r²SCAN run on Ba2InTaO6 (Fm-3m) finished: shear modulus of elasticity = 89 GPa, Young's modulus of elasticity = 226 GPa
r²SCAN+rVV10 run on NbSe5 (Cmcm), (041) slab finished: surface formation energy = 0.26 J/m2
r²SCAN run on CdZnAs2P2 (C222_1) finished: calculated band gap E_g = 1.01 eV
r²SCAN, for the best-conducting or the mean polarisation run on Hf4GaC2 (Cmcm) (remark: above a zero of ε1 at 1.49 eV that is too damped to count) finished: lowest plasmon energy ħω_p (highest-conductivity or averaged polarization) = 19.45 eV
r²SCAN run on Ca2Ta2O6F (Fd-3m) finished: ΔH_f = -3.31 eV atom⁻¹
r²SCAN+rVV10 run on ScTa2S6 (C2/m) finished: ΔH_f = -1.41 eV atom⁻¹
r²SCAN+rVV10 run on Zn4Se5 (C2) finished: ΔH_f = -0.69 eV atom⁻¹
r²SCAN run on Sc2ZnN (P4/nmm) finished: shear modulus of elasticity = 73 GPa, Young's modulus of elasticity = 180 GPa
r²SCAN run on germanium (P4_12_12) finished: D_calc = 5.18 g cm⁻³, cohesive energy E_c = 3.84 eV atom⁻¹ [experiment: Ge (Fd-3m): cohesive energy = 3.85 eV per atom (experimental); Ge (diamond type, Fd-3m): density = 5.35 g/cm³]
r²SCAN+rVV10 run on anhydrous calcium sulfate (Pnma) finished: ΔH_f = -2.40 eV atom⁻¹ [experiment: CaSO4 (anhydrite, Cmcm): formation enthalpy = -342.4 kcal/mol (298 K)]
r²SCAN run on SrCdO2 (Pnma) finished: electronic contribution to the dielectric constant from r2SCAN = 4.49
r²SCAN run on CdAl4As4S (R3m), (11-20) surface finished: ionization energy = 5.68 eV
r²SCAN+U run on Ba4Sr4PbFe4Hf2O16Br6 (P2/m) finished: volume per atom = 18.5 Å3/atom
r²SCAN run on Sr2CaGe2N2 (P2_1/m), (11-1) slab finished: surface formation energy = 0.79 J/m2
r²SCAN+rVV10 run on Zn2SnSeSCl4 (Pmm2) finished: volume per atom = 25.2 Å3/atom
phonons at Γ and the response to a field (r²SCAN) run on InGa12AlN14 (Pmc2_1) finished: static permittivity entered in the AMSET transport calculation = 10.0, polar phonon effective energy ħω_eff = 89 meV
HSE run on K8Sr4Hg4BiSb3As4 (Pm) finished: calculated band gap E_g = 0.48 eV
r²SCAN run on Ni3Ga5Ge (P3m1), spin-orbit: if heavy finished: r2SCAN logarithmically averaged phonon energy ħω_log, with the spin-orbit coupling correction if any = 15.4 meV, defect-free London length λ_L calculated with r2SCAN, including the spin-orbit correction if any = 32 nm, coherence length ξ of the defect-free superconductor from r2SCAN, with any correction for spin-orbit interaction = 2628 nm, λ_ep⟨(ħω)²⟩ in r²SCAN, including any correction for spin–orbit coupling = 138 meV²
r²SCAN run on NaInTe2 (I-42d) finished: D_calc = 4.25 g cm⁻³, E_compound − E_competing phases = -15 meV per atom, cohesive energy E_c = 2.76 eV atom⁻¹
r²SCAN run on SiPN3 (P2_1) finished: volume per atom = 11.2 Å3/atom
r²SCAN run on NaCaCu2H6 (Fm-3m), spin-orbit: if heavy finished: electrical resistivity of a square nanowire 8 nm wide at room temperature (r2SCAN, with any SOC correction) = 18.3 uOhm cm
r²SCAN+rVV10 run on CaZnBr4 (Pnma), temperature: 300 finished: largest principal value of the r2SCAN BTE lattice thermal conductivity tensor at room temperature = 0.65 W/m-K, lattice contribution to the thermal conductivity at room temperature (directional average, single isotope per element, r2SCAN + BTE) = 0.60 W/m-K, Γ_4ph/Γ_total of heat-carrying phonons at room temperature (r2SCAN, BTE) = 20.4 %, r2SCAN BTE mean free path Λ_50 at 50% thermal conductivity accumulation at room temperature = 7.6 nm, r2SCAN phonon thermal conductivity in the a direction at room temperature from Boltzmann transport theory = 0.57 W/m-K, lattice contribution to the thermal conductivity along b at room temperature (Boltzmann transport, r2SCAN meta-GGA) = 0.65 W/m-K
r²SCAN run on Ag3As11 (Cm) finished: D_calc = 5.43 g cm⁻³, E_compound − E_competing phases = 162 meV per atom, cohesive energy E_c = 2.71 eV atom⁻¹, DOS at E_F = 0.23 per eV per atom
r²SCAN run on CuPt-ordered InGaP2 (R3m) finished: volume per atom = 23.0 Å3/atom